Simulation summary

1. bixbyite In2O3, Sn_In–V_In complex, charge -1, spin 1/2, on the In site with 6 O at a mean 2.18 Å and the In site with 6 O at a mean 2.19 Å, about C1 symmetry, nucleus: In with 6 O at 2.12 to 2.23 Å, 4.7 Å from the atom with the most spin: PBEsol on HSE06 geometries (remark: this charge is never the stable one; the sign means little, as η is near 1) quadrupole coupling eQVzz/h of ¹¹⁵In -108 MHz